compound, symmetry, case, functional, result
MoPt, Pmma, -, r2SCAN meta-GGA, density of states N(E) averaged over approximately E_F ± 0.2 eV 0.660 states/eV per atom; ⟨v_F⟩ 3.987 10⁵ m/s
AlInSe6Zn3, R3, "biaxial ε_∥ = -1.5%, (0001) plane", DFT (PBEsol), atomic volume 23.6 Å3/atom
HfTaZr, I4mm, -, vdW-DF3-opt2, density of states N(E) averaged over approximately E_F ± 0.2 eV 1.594 states/eV per atom; ⟨v_F⟩ 3.550 10⁵ m/s
BaLi2P2Sr, P-3m1, -, r2SCAN meta-GGA, calculated band gap E_g 1.37 eV
VMoSiC3, P3m1, -, r2SCAN meta-GGA, total magnetic moment per atom 0.07 μB/atom
Al3CoW2, R-3m, "(0001)-plane biaxial strain: +3%, cell clamped out of plane", BLYP, density of states N(E) averaged over approximately E_F ± 0.2 eV 0.324 states/eV per atom
In5AlSb3As3, P3m1, on the lattice of Ga5AlSb3As3, MACE-MPA-0 (machine-learned potential), VRH shear modulus G 14.81 GPa; Young's modulus E in the Hill approximation 42.31 GPa; C11 128.1 GPa; C12 87.80 GPa; C13 79.15 GPa; C33 131.0 GPa
AgCaLaS2Se, Cmcm, -, evGW@r2SCAN, calculated minimum direct energy gap 3.406 eV